{"compound": "InCoSc2", "space_group": "P4/mmm, no. 123", "method": "DFT-PBEsol", "remark": "the magnetic order is undecided", "net moment [μB/atom]": 0.1}
{"compound": "TlRb2SbSe3", "space_group": "P213, no. 198", "method": "r2SCAN+rVV10", "net moment [μB/atom]": 0.0}
{"compound": "RbPtAs", "space_group": "P213", "method": "DFT-r2SCAN", "net moment [μB/atom]": 0.0}
{"compound": "Cd2Ba2LiAs3", "space_group": "P63/mmc, no. 194", "method": "r2SCAN+rVV10", "net moment [μB/atom]": 0.0}
{"compound": "PbC4O4", "space_group": "I4/mcm, no. 140", "method": "r2SCAN+rVV10", "net moment [μB/atom]": 0.0}
{"compound": "Ga2NiCa", "space_group": "Cmcm, no. 63", "method": "DFT-PBEsol", "net moment [μB/atom]": 0.0}
{"compound": "PtRa7Na", "space_group": "I4mm, no. 107", "method": "DFT-r2SCAN", "net moment [μB/atom]": 0.0}
{"compound": "VReO6", "space_group": "R3", "method": "DFT-r2SCAN", "net moment [μB/atom]": 0.0}